We ran GGA-PBEsol on CrMoSi4C6 [P3m1] and found that its net spin moment is 0.2 μ_B/atom.